crystal	case	theory	remark	infrared intensity (per cell, summed over both in-plane directions) [km/mol]
α-cristobalite SiO2(101) with 4.9 single silanols per nm²	band of the skeletal bend at CH bonded to two C and Hf (mixed with the bend of CH bonded to two C and Hf; skeletal bend at Hf bonded to five C and three O; the higher in wavenumber of 2 such; 2 modes per cell) at the reacting site after the step O-Hf(C5H5)(NMe2)(OH)* + H2O → O-Hf(C5H5)(OH)2* + HNMe2 (earlier: HfCp(NMe2)3 binds at O-H and loses NMe2 as HNMe2, then H2O replaces the grafted group's NMe2 with OH, releasing HNMe2), 1.6 nm² cell	DFT-PBEsol	not checked against measurements; the product may have lower forms; rough, from few k-points	0.5
otherwise H-terminated Si(110)	band of the antisymmetric C-H stretch of CH3 bonded to Si (2 modes per cell) at the reacting site after the step SiH3CH3(g) → SiH2CH3* + H* (at two bonded surface atoms (bare Ge and bare Ge)), 1.3 nm² cell	DFT-PBEsol	not checked against measurements; the product may have lower forms; rough, from few k-points	1.6